We ran DFT-r2SCAN on Mg2Rh2PdZn5 (#127) and found that its electronic DOS at the Fermi energy is 0.38 per eV per atom. We ran DFT-HSE06 on PbBiO(PO4) (#2) and found that its calculated energy band gap is 4.67 eV. We ran DFT-r2SCAN on MnN (#59) and found that its plasma energy ħω_p is 2.44 eV, its vF,rms is 2.78 ×10⁵ m/s, its product of resistivity and mean free path is 24.3 ×10⁻¹⁶ Ω m², its minimum plasma frequency is 1.38 eV, its maximum plasma frequency is 3.34 eV and its ρλ along the most favorable axis is 13.6 ×10⁻¹⁶ Ω m². We ran r2SCAN+rVV10 on Ag2MgAlSe4 (#82) and found that its average partial charge on silver by Bader partitioning is 0.37 e, its average partial charge on magnesium by Bader partitioning is 1.64 e, its average partial charge on aluminum by Bader partitioning is 2.23 e and its average partial charge on selenium by Bader partitioning is -1.15 e. When KNBr (C2/m) is calculated with r2SCAN+rVV10, the electron effective mass at 17° from the c axis is 2.4 m_e, the effective mass of conduction electrons along a direction inclined 17° to the reciprocal lattice vector a* is 7.1 m_e and the effective mass of electrons along the crystallographic b axis is 10 m_e. When CuAgAu4 (#12) is calculated with DFT-r2SCAN, the Fermi-level density of states g(EF) in the presence of SOC is 0.27 per eV per atom. We ran DFT-r2SCAN on Rb2CuRhCl6 (Fm-3m) and found that its shortest Rh–Cl distance is 2.40 Å, its shortest Cu–Cl distance is 2.48 Å and its shortest Rb–Cl distance is 3.45 Å. We ran r2SCAN+rVV10 on Tl2Sn2Se3 (#12) and found that its optical reflectivity R at 450 nm is 55 %, its optical reflectivity R at 550 nm is 53 %, its optical reflectivity R at 633 nm is 49 % and its optical reflectivity R at 650 nm is 48 %. We ran r2SCAN+rVV10 on Ca2AgBiSe4 (#10) and found that its energy offset between the first and second valence bands is 0.10 eV. We ran DFT-HSE06 on C5H9CuNO5 (#2) and found that its magnitude of the largest Cu magnetic moment within atomic spheres is 0.76 Bohr magnetons. When Mg3RhSn3 (#194) is calculated with DFT-r2SCAN, the bulk modulus K is 60 GPa. We ran r2SCAN+rVV10 on Tl2CaPaTe4 (#10) and found that its atomic volume is 35.0 Å³/atom. When Y3RhIn5 (#189) is calculated with DFT-r2SCAN, the optical reflectivity R at 450 nm is 51 %, the optical reflectivity R at 550 nm is 49 %, the optical reflectivity R at 633 nm is 55 % and the optical reflectivity R at 650 nm is 53 %. When Rb2Ni2UTe4 (#2) is calculated with r2SCAN+rVV10, the atomic volume is 30.6 Å³/atom. When gamma-Fe2WO6 is calculated with r2SCAN+U, the Pugh's ratio B/G is 2.43, the longitudinal sound velocity is 6.85 km s⁻¹, the S-wave velocity VS is 3.53 km s⁻¹, the average sound velocity is 3.95 km s⁻¹, the Debye characteristic temperature is 536 K and the minimum lattice thermal conductivity κ_min is 1.6 W/(m K). When C28H24Co2N6O12 (#2) is calculated with r2SCAN+rVV10, the number of electrons in occupied 2p states per N atom is 3.6, the centre of gravity of the occupied N 2p states with respect to the top of the valence band is -6.16 eV, the number of electrons in occupied 1s states per H atom is 0.6, the centre of gravity of the occupied H 1s states with respect to the top of the valence band is -6.97 eV, the number of electrons in occupied 3d states per Co atom is 7.3 and the centre of gravity of the occupied Co 3d states with respect to the top of the valence band is -1.70 eV. When Li2Mn(CO3)(PO4) (P21/m) is calculated with r2SCAN+U, the saturation magnetization is 0.35 T. When La8PtAg2 (#12) is calculated with DFT-r2SCAN, the ħω_p (intraband, unscreened) is 2.24 eV, the lowest unscreened intraband plasma energy over electric-field directions is 2.01 eV, the lowest plasmon excitation energy is 11.12 eV, the localized surface plasmon resonance quality factor −ε1/ε2 at 633 nm is 0.58, the absorptance averaged over the solar spectrum in the opaque limit is 33 % and the visible light transmittance of a 10 nm film is 24 %. We ran r2SCAN+rVV10 on Ba2MgSnSe5 (#36) and found that its CBM effective mass is 0.22 m_e. We ran DFT-r2SCAN on YZr2Rh (#99) and found that its mean Y Bader volume is 17.7 Å3, its mean Zr Bader volume is 22.7 Å3 and its mean Rh Bader volume is 25.8 Å3. When BaMgIn11 (C2/m) is calculated with DFT-r2SCAN, the Im ε_inter at ħω = 3 eV is 7.1 and the Im ε_inter at ħω = 5 eV is 1.6. When Li6Y(BO3)3 (P21/c) is calculated with DFT-r2SCAN, the Pugh's ratio B/G is 1.94, the longitudinal sound velocity is 7.22 km s⁻¹, the S-wave velocity VS is 3.99 km s⁻¹, the average sound velocity is 4.45 km s⁻¹, the Debye characteristic temperature is 618 K and the minimum lattice thermal conductivity κ_min is 1.8 W/(m K). When Ca2VWO6 (C2/m) is calculated with r2SCAN+U, the V spin moment magnitude (with SOC) is 1.94 Bohr magnetons. When CaMnCoAs2 (#8) is calculated with DFT-r2SCAN, the net magnetic moment μ is 0.00 μB per atom.